Computed values

With DFT-r2SCAN, we obtain for ordered Ge$_{0.25}$Si$_{0.75}$ (space group P$\bar{4}$m2, No. 115) a rms displacement at 298 K (Ge, c) of 0.078 Å, a rms displacement at 298 K (Ge, perpendicular to c) of 0.078 Å, a rms displacement at 298 K (Si, c) of 0.078 Å and a rms displacement at 298 K (Si, perpendicular to c) of 0.078 Å.
With DFT-r2SCAN, we obtain for Ba$_2$PdF$_6$ (space group Cmce, No. 64) a rms displacement at 298 K (F, a) of 0.162 Å, a rms displacement at 298 K (F, b) of 0.153 Å and a rms displacement at 298 K (F, c) of 0.154 Å.
With DFT-r2SCAN, we obtain for CaAuAl (space group Pnma) a rms displacement at 298 K (Al, a) of 0.103 Å, a rms displacement at 298 K (Al, b) of 0.097 Å and a rms displacement at 298 K (Al, c) of 0.094 Å.
Calculations on ordered Sc$_{0.125}$Al$_{0.875}$N (space group Cm, No. 8) with DFT-r2SCAN yield a rms displacement at 298 K (N, a) of 0.062 Å, a rms displacement at 298 K (N, b) of 0.061 Å and a rms displacement at 298 K (N, c) of 0.061 Å.
With DFT-r2SCAN, we obtain for BaScS$_2$F (space group P4/mmm, No. 123) a rms displacement at 298 K (F, c) of 0.072 Å and a rms displacement at 298 K (F, perpendicular to c) of 0.149 Å.
With r2SCAN+U, we obtain for AlWO$_4$ (space group C2/m, No. 12) a rms displacement at 298 K (Al, a) of 0.057 Å, a rms displacement at 298 K (Al, b) of 0.054 Å, a rms displacement at 298 K (Al, c) of 0.057 Å, a rms displacement at 298 K (W, a) of 0.045 Å, a rms displacement at 298 K (W, b) of 0.045 Å and a rms displacement at 298 K (W, c) of 0.045 Å.
Calculations on Ga2Hf5N3 (space group R-3m) with DFT-r2SCAN yield a rms displacement at 298 K (Ga, c) of 0.058 Å, a rms displacement at 298 K (Ga, perpendicular to c) of 0.105 Å, a rms displacement at 298 K (Hf, c) of 0.057 Å, a rms displacement at 298 K (Hf, perpendicular to c) of 0.053 Å, a rms displacement at 298 K (N, c) of 0.065 Å and a rms displacement at 298 K (N, perpendicular to c) of 0.061 Å.
With DFT-r2SCAN, we obtain for ZrRhP (space group Pnma, No. 62) a rms displacement at 298 K (Zr, a) of 0.058 Å, a rms displacement at 298 K (Zr, b) of 0.063 Å, a rms displacement at 298 K (Zr, c) of 0.056 Å, a rms displacement at 298 K (Rh, a) of 0.065 Å, a rms displacement at 298 K (Rh, b) of 0.062 Å and a rms displacement at 298 K (Rh, c) of 0.064 Å.